InHgPSe [R3m] by DFT-HSE06 => atomic volume 27.3 Å³/atom
Pd5YMgP2 [P4/mmm] by DFT-PBEsol => atomic volume 15.5 Å³/atom
RuIrScAs2 [F222] by DFT-r2SCAN => atomic volume 16.8 Å³/atom
MnYLaKO5 [Imm2] by HISS => atomic volume 14.2 Å³/atom